Simulation summary

Q: What does HSE06 with spin–orbit coupling give for n-type carriers in Ag2In2SiS6 (space group Cc, #9)?
A: The Seebeck coefficient at 600 K and a carrier concentration of 1e+18 cm⁻³ is -408 μV K⁻¹, the Seebeck coefficient at 600 K and a carrier concentration of 1e+19 cm⁻³ is -218 μV K⁻¹ and the Seebeck coefficient at 600 K and a carrier concentration of 1e+20 cm⁻³ is -75 μV K⁻¹.

Q: What does HSE06 with spin–orbit coupling give for holes in BaSrTiS4 (space group P21/m)?
A: The Seebeck coefficient at 600 K and a carrier concentration of 1e+18 cm⁻³ is 700 μV K⁻¹, the Seebeck coefficient at 600 K and a carrier concentration of 1e+19 cm⁻³ is 501 μV K⁻¹, the Seebeck coefficient at 600 K and a carrier concentration of 1e+20 cm⁻³ is 303 μV K⁻¹ and the Seebeck coefficient at 600 K and a carrier concentration of 1e+21 cm⁻³ is 110 μV K⁻¹.